Calculated properties

Q: What does HSE give for interstitial Co in alpha-Al2O3 [R-3c] (charge 0, spin 1/2, about C1 symmetry) (remark: this charge is never the stable one)?
A: The total aluminum spin population is -0.11 electrons, the total cobalt spin population is 1.12 electrons and the total oxygen spin population is 0.00 electrons.

Task: estimate the HSE result for the B_Al-Mg_Al complex in aluminium nitride (charge 0, spin 1/2, about Cs symmetry).
Answer: total aluminum spin population 0.01 electrons, total boron spin population 0.00 electrons, total magnesium spin population 0.00 electrons and total nitrogen spin population 0.99 electrons